We ran r²SCAN on MgZrPd6 (#123) and found that its ⟨q_Bader⟩(Mg) is 1.61 e, its ⟨q_Bader⟩(Zr) is 1.82 e and its ⟨q_Bader⟩(Pd) is -0.57 e. When LaRhPdGa2 (#129) is calculated with r²SCAN, the ⟨q_Bader⟩(La) is 1.61 e, the ⟨q_Bader⟩(Rh) is -0.85 e, the ⟨q_Bader⟩(Pd) is -1.10 e and the ⟨q_Bader⟩(Ga) is 0.17 e. We ran r²SCAN on LaNi2RuGa4 (#166) and found that its ⟨q_Bader⟩(La) is 1.43 e, its ⟨q_Bader⟩(Ni) is -0.45 e, its ⟨q_Bader⟩(Ru) is -0.69 e and its ⟨q_Bader⟩(Ga) is 0.04 e. When In4SnS4 (#205) is calculated with r2SCAN+rVV10, the ⟨q_Bader⟩(In) is 0.98 e, the ⟨q_Bader⟩(Sn) is -0.08 e and the ⟨q_Bader⟩(S) is -0.96 e. We ran r²SCAN on YAgZnAl (#216) and found that its ⟨q_Bader⟩(Y) is 1.56 e, its ⟨q_Bader⟩(Ag) is -1.15 e, its ⟨q_Bader⟩(Zn) is -0.74 e and its ⟨q_Bader⟩(Al) is 0.33 e. When Sr2Rh3CuAs4 (#115) is calculated with r²SCAN, the ⟨q_Bader⟩(Sr) is 1.40 e, the ⟨q_Bader⟩(Rh) is -0.46 e, the ⟨q_Bader⟩(Cu) is 0.13 e and the ⟨q_Bader⟩(As) is -0.39 e. We ran r2SCAN+U on LiCaMnF6 (C2/c) and found that its ⟨q_Bader⟩(Li) is 0.92 e, its ⟨q_Bader⟩(Ca) is 1.72 e, its ⟨q_Bader⟩(Mn) is 2.06 e and its ⟨q_Bader⟩(F) is -0.78 e. When CeHg3Se2F6 (#12) is calculated with r2SCAN+rVV10, the ⟨q_Bader⟩(Ce) is 2.64 e, the ⟨q_Bader⟩(Hg) is 0.66 e, the ⟨q_Bader⟩(Se) is -0.11 e and the ⟨q_Bader⟩(F) is -0.74 e. We ran r2SCAN+rVV10 on BaGdCuTe3 (#63) and found that its ⟨q_Bader⟩(Ba) is 1.41 e, its ⟨q_Bader⟩(Gd) is 1.74 e, its ⟨q_Bader⟩(Cu) is 0.16 e and its ⟨q_Bader⟩(Te) is -1.10 e. When SrAu10Zn2 (#69) is calculated with r²SCAN, the ⟨q_Bader⟩(Sr) is 1.50 e, the ⟨q_Bader⟩(Au) is -0.27 e and the ⟨q_Bader⟩(Zn) is 0.61 e. When NaV3F10 (#15) is calculated with r2SCAN+U, the ⟨q_Bader⟩(Na) is 0.92 e, the ⟨q_Bader⟩(V) is 2.15 e and the ⟨q_Bader⟩(F) is -0.74 e. When Fr2WI6 (#225) is calculated with r2SCAN+U+rVV10, the ⟨q_Bader⟩(Fr) is 0.83 e, the ⟨q_Bader⟩(W) is 1.44 e and the ⟨q_Bader⟩(I) is -0.52 e. When NbAl (P4/mmm) is calculated with r²SCAN, the ⟨q_Bader⟩(Nb) is 0.05 e and the ⟨q_Bader⟩(Al) is -0.05 e. When phosphorus pentasulfide (P4S10) (#2) is calculated with r2SCAN+rVV10, the ⟨q_Bader⟩(P) is 1.66 e and the ⟨q_Bader⟩(S) is -0.66 e. We ran r2SCAN+rVV10 on NiAl2Se4 (#166) and found that its ⟨q_Bader⟩(Ni) is 0.74 e, its ⟨q_Bader⟩(Al) is 2.19 e and its ⟨q_Bader⟩(Se) is -1.28 e. We ran r2SCAN+rVV10 on KBaCuBr4 (#11) and found that its ⟨q_Bader⟩(K) is 0.86 e, its ⟨q_Bader⟩(Ba) is 1.55 e, its ⟨q_Bader⟩(Cu) is 0.48 e and its ⟨q_Bader⟩(Br) is -0.72 e. When MgPd6In3 (P21/m) is calculated with r²SCAN, the ⟨q_Bader⟩(Mg) is 1.59 e, the ⟨q_Bader⟩(Pd) is -0.60 e and the ⟨q_Bader⟩(In) is 0.66 e. We ran r2SCAN+rVV10 on Ca2Bi10O17 (Cm) and found that its ⟨q_Bader⟩(Ca) is 1.64 e, its ⟨q_Bader⟩(Bi) is 1.82 e and its ⟨q_Bader⟩(O) is -1.26 e. We ran r²SCAN on Sc4PdZnAl2 (#166) and found that its ⟨q_Bader⟩(Sc) is 1.44 e, its ⟨q_Bader⟩(Pd) is -1.87 e, its ⟨q_Bader⟩(Zn) is -1.19 e and its ⟨q_Bader⟩(Al) is -1.35 e. When silver yttrium molybdate (YAgMo2O8) (#12) is calculated with r²SCAN, the ⟨q_Bader⟩(Ag) is 0.76 e, the ⟨q_Bader⟩(Y) is 2.34 e, the ⟨q_Bader⟩(Mo) is 2.81 e and the ⟨q_Bader⟩(O) is -1.09 e. When C8H8BrNOTe (#15) is calculated with r2SCAN+rVV10, the ⟨q_Bader⟩(C) is 0.00 e, the ⟨q_Bader⟩(H) is 0.06 e, the ⟨q_Bader⟩(O) is -0.64 e, the ⟨q_Bader⟩(N) is -0.37 e, the ⟨q_Bader⟩(Te) is 1.03 e and the ⟨q_Bader⟩(Br) is -0.51 e. When Pd15CuBi4 (#123) is calculated with r²SCAN, the ⟨q_Bader⟩(Pd) is -0.20 e, the ⟨q_Bader⟩(Cu) is 0.26 e and the ⟨q_Bader⟩(Bi) is 0.69 e. We ran r²SCAN on V2Cu (#11) and found that its ⟨q_Bader⟩(V) is 0.32 e and its ⟨q_Bader⟩(Cu) is -0.64 e. When CrNi3Rh12 (#123) is calculated with r²SCAN, the ⟨q_Bader⟩(Cr) is 1.04 e, the ⟨q_Bader⟩(Ni) is 0.27 e and the ⟨q_Bader⟩(Rh) is -0.15 e.